crystal, space group, system, method, remark, highest optical phonon frequency at Γ [cm^-1]
CrB-type scandium monosilicide, -, under uniaxial strain of -3% in the [010] direction, GGA-PBEsol, without LO-TO splitting, 415
CsAgTe, P-6m2, -, vdW-DF3-opt2, without LO-TO splitting, 136
In4Al2P3Sb3, P3m1, under uniaxial strain of -1.6% in the [11-20] direction, GGA-PBEsol, without LO-TO splitting, 421
Pb3SnS4, R-3m, at 2 GPa, r²SCAN, without LO-TO splitting, 245
SrSnP2O8, P-3, -, SevenNet-l3i5 (machine-learned potential), without LO-TO splitting, 1119
CaZnPN, P4/nmm, -, MACE-MPA-0 (machine-learned potential), without LO-TO splitting, 960
Sc2CuGa3, P3m1, -, GGA-PBEsol, without LO-TO splitting, 266
Ba2SbZnN, P4/mmm, -, HISS+SOC, without LO-TO splitting, 361
SnGe7C4, P3m1, -, r²SCAN, without LO-TO splitting, 674
Zr2CrN, R-3m, -, GGA-PBEsol, without LO-TO splitting, 505
FeNiP, P-62m, +1.8% shear strain between [11-20] and [0001], GGA-PBEsol, without LO-TO splitting, 446
BiTaO4, I41/a, -, HISS, without LO-TO splitting, 844
SrYZn2Ga2, P-3m1, -, SevenNet-l3i5 (machine-learned potential), without LO-TO splitting, 182
Sn4Se3Te, Pmmm, -, GGA-PBEsol, without LO-TO splitting, 132
InGa2Al2P5, I-4m2, -, GGA-PBEsol, without LO-TO splitting, 446
stibnite Sb2S3, Pnma, +2% uniaxial strain along [001], r2SCAN+D3(BJ), without LO-TO splitting, 347
Sn5Ge4Si, Imm2, +0.75% [001]/[100] shear strain, GGA-PBEsol, without LO-TO splitting, 328
Hf2SnTiO8, Cmm2, -, PET-OMat-S (machine-learned potential), without LO-TO splitting, 760
W4Mo3, R3m, -, GGA-PBEsol, without LO-TO splitting, 236
ScIr2NiB, P4/mmm, -, GGA-PBEsol, without LO-TO splitting, 660
trigonal AgC2N3, P3121, +6.75% shear strain between [0001] and [11-20], GGA-PBEsol, without LO-TO splitting, 2376
Mg2CdZn2Se5, I-4m2, -, r²SCAN, without LO-TO splitting, 335
Fr2KBiH2F4, I4/mmm, -, GGA-PBEsol, without LO-TO splitting, 1230
YScO3, R3c, -, GGA-PBEsol, without LO-TO splitting, 640